Simulation summary

Within DFT-r2SCAN, an O atom (bonded to 2 In and 2 Zn; 2.68 Å from the defect) at an O vacancy (charge +2; the missing O was bonded to 3 In and 1 Ga; nearest metals In at 2.0 Å, In at 2.2 Å, Ga at 2.4 Å, In at 2.8 Å and Zn at 3.6 Å) in low-density non-crystalline InGaZnO4 (mass density 4.75 g/cm³) (remark: such values missed their lab check; a learned potential made the glass; includes a lasting rearrangement of the glass; the sign means little, as η is near 1) is found to have a ¹⁷O C_Q of -3.68 MHz and a ηQ of 0.93. Within DD-r²SCAN, the N-vacancy pair (N_O–V_O) in cubic In2O3 (N↑ − N↓ equivalent to 1 μB at q = +2 and 0 μB at q = +1, higher-lying local minimum at q = +1) (remark: one charge is never the lowest (negative U); such barriers missed their lab check, and real ones can be far lower) is found to have a classical electron capture barrier at charge +2 from the configuration coordinate diagram of 0.13 eV and a nonradiative electron capture barrier in the Marcus approximation, charge state +2 before capture of 0.09 eV. the reactant complex of the gas-phase oxidative addition RhCp(CO) + HF → RhHCpF(CO) (singlet state) was studied in ωB97M-V//ωB97X-D3(BJ) (remark: not checked against measurements), where its relative enthalpy ΔH at 298 K (isolated reactants taken as zero) equals -34.0 kJ mol⁻¹. An O atom (bonded to 2 In and 2 Zn at 1.90 to 2.42 Å) in amorphous ternary oxide containing indium and zinc in a mole ratio of 1 to 2 (pristine structure from quench run 7) was studied in HSE06 on r²SCAN geometries (remark: such values missed their lab check; a learned potential made the glass), where its ¹⁷O C_Q equals -2.38 MHz.